Simulation summary

With GFN1-xTB (tight binding), we obtain for ScB4As5 in I-4 a compression modulus of 144 GPa. With PET-OMat-S (machine-learned potential), we obtain for TaMoCN in P3m1 a compression modulus of 330 GPa. With PBEsol, we obtain for CoGe₂ in Cmce a compression modulus of 147 GPa. Calculations on Pb₂MnNSb in P4/mmm with PET-OMat-S (machine-learned potential) (remark: not the ground state) yield a compression modulus of 53 GPa. Calculations on Zr4C2TeSe in P-6m2 with SevenNet-l3i5 (machine-learned potential) yield a compression modulus of 153 GPa. With PET-OMat-S (machine-learned potential), we obtain for Y₂Cu₂Se in P6̄m2 a compression modulus of 73 GPa. With PET-OMat-S (machine-learned potential), we obtain for Co₅Pt₂ in C2/m a compression modulus of 111 GPa. Calculations on Fe₃Co₄Ni₅ in P4/mmm with MACE-MPA-0 (machine-learned potential) yield a compression modulus of 185 GPa.